Calculated properties

Compound; System; Method; Remark; Fracture-surface segregation energy of a substitutional solute relative to bulk RuAl, solute on the RuAl side (negative if bound) [eV]
Ta on the Ru site at the coincidence interface between RuAl(110) and Ti-terminated TiN(111); one impurity atom per 1.64 nm², near-coincidence match of 13:21 surface cells, in-plane rotation 11.3°, misfit accommodated by straining TiN 1.7% and -1.2%; r2SCAN; "not checked against measurements; an idealized interface, with no sites tried inside the TiN; the conductor would break within itself first"; -0.97